Computed values

With r²SCAN, we obtain for Al4Na4Ge12Si7 in I-43m a shear modulus of elasticity of 37 GPa and an elastic modulus of 93 GPa.
With r²SCAN, we obtain for Hf3C2O in C2/m a shear modulus of elasticity of 160 GPa and an elastic modulus of 390 GPa.
With r2SCAN+U, we obtain for TaNi2BO6 in Pnma a shear modulus of elasticity of 95 GPa and an elastic modulus of 246 GPa.
Calculations on TaTi6Gd9O28 in P1 with r²SCAN yield a shear modulus of elasticity of 78 GPa and an elastic modulus of 198 GPa.
Calculations on TiSiTe in P4/nmm with r2SCAN+D4 yield a shear modulus of elasticity of 39 GPa and an elastic modulus of 93 GPa.
With r2SCAN+rVV10, we obtain for Al2In2GeTe4 in C2 a shear modulus of elasticity of 20 GPa and an elastic modulus of 51 GPa.
With r2SCAN+rVV10, we obtain for Zn4Al13O26N2F in P-1 a shear modulus of elasticity of 81 GPa and an elastic modulus of 208 GPa.
Calculations on TiNbO3N in P21/c with r²SCAN yield a shear modulus of elasticity of 103 GPa and an elastic modulus of 262 GPa.
Calculations on ternary skutterudite Ge3Ir2Se3 in R-3 with r2SCAN+rVV10 yield a shear modulus of elasticity of 78 GPa and an elastic modulus of 194 GPa.
Calculations on BaCu2O4 in Cmmm with r2SCAN+U yield a shear modulus of elasticity of 25 GPa and an elastic modulus of 67 GPa.
Calculations on Pt3Ni3Co2Fe in C2 with r²SCAN yield a shear modulus of elasticity of 84 GPa and an elastic modulus of 224 GPa.
With r²SCAN, we obtain for AlAsO4 in Cmmm a shear modulus of elasticity of 160 GPa and an elastic modulus of 391 GPa.